DFT results

[DFT-r2SCAN] tetragonal WSi2(110) ∥ 3C-SiC(111) (Si-terminated) coincidence interface with Co on an Si site, most stable site, solute coverage 1 atom per 0.71 nm², 4:9 coincidence cell, 0.2° rotation, SiC strained -1.7% and -2.5% (remark: an idealized interface, with no sites tried inside the SiC; may not be fully relaxed): distance from the Co solute to the nearest Si atom = 2.30 Å, distance from the Co solute to the nearest W atom = 2.50 Å, QTAIM charge of the Co solute = -0.29 e, μ_Hirshfeld(Co solute) = 0.92 μB, atomic volume of the Co solute (Voronoi) = 14.2 Å³